Computed values

At the GGA-PBEsol level, In5P3As2 (#119) shows a K0 of 62 GPa.
At the SevenNet-0 (machine-learned potential) level, Zr3CN2 (P-3m1) shows a K0 of 237 GPa.